Computed values

| Formula | Space group | Functional | Result |
|---|---|---|---|
| Zn2SnSiN4 | #82 | DFT-HSE06 | calculated least direct gap 2.87 eV; calculated band gap with spin-orbit coupling 2.76 eV; calculated least direct gap with spin-orbit coupling 2.87 eV |
| C6H10Cl2N2 | C2/c | DFT-HSE06 | calculated least direct gap 5.36 eV; calculated band gap with spin-orbit coupling 5.33 eV |